formula, symmetry, theory, result, expt.
V4O3F9, P1, r2SCAN+U, effective mass mn* for electrons 30° away from [01−1] 10 m_e; electron effective mass in a direction tilted 6 degrees from the a axis 23 m_e, -
Nb2O5, P1, r2SCAN, electron m* (∥ a) 0.42 m_e; effective mass mn* for electrons 16° away from [111] 1.0 m_e; effective mass mn* for electrons 13° away from [01−1] 1.6 m_e, Nb2O5 (phase not stated): electron mass = 3 m_e (density-of-states)
CsRbK2OBr2, I4mm, r2SCAN+rVV10, me* (∥ ab) 0.40 m_e; c-axis electron effective mass 0.44 m_e, -
KNa3Zr2Se6, C2/m, r2SCAN+rVV10, electron effective mass m* along a direction tilted 12° from the reciprocal axis a* 0.68 m_e; effective electron mass at 12° to the c direction 1.2 m_e; electron effective mass me* along the b direction 2.2 m_e, -
NaCrAs2O7, C2, r2SCAN+U, electron mass 26° off the ab-plane normal 1.4 m_e; electron effective mass me* along the b direction 2.3 m_e; effective mass mn* for electrons 4° away from [10−1] 3.7 m_e, -
La3BiO7, Cmcm, r2SCAN, electron m* (∥ a) 0.53 m_e; electron effective mass me* along the b direction 0.91 m_e; c-axis electron effective mass 1.1 m_e, -
BaSrCeCrO6, P1, r2SCAN+U, effective mass mn* for electrons 20° away from [1−10] 1.2 m_e; effective mass mn* for electrons 19° away from [110] 1.6 m_e, -
RbTeS3, P-1, r2SCAN+rVV10, effective mass of electrons at an angle of 6° to the crystallographic b axis 0.32 m_e; effective mass mn* for electrons 9° away from [10−1] 0.63 m_e; effective mass mn* for electrons 7° away from [1−11] 2.7 m_e, -
CsFeScTe3, P2_1/m, r2SCAN+rVV10, electron effective mass me* along the b direction 2.0 m_e; effective mass mn* for electrons 7° away from [101] 14 m_e, -
CuScSe2, P2/m, r2SCAN, effective mass mn* for electrons 12° away from [10−1] 0.30 m_e; effective mass mn* for electrons 8° away from [101] 0.56 m_e; electron effective mass me* along the b direction 0.78 m_e, -
yellow-phase RbPbI3, -, r2SCAN+rVV10, electron effective mass me* along the b direction 0.23 m_e; electron m* (∥ a) 0.87 m_e; c-axis electron effective mass 32 m_e, -
Ac2MgMnS5, Cmc2_1, r2SCAN, electron m* (∥ a) 0.40 m_e; c-axis electron effective mass 0.45 m_e; electron effective mass me* along the b direction 1.0 m_e, -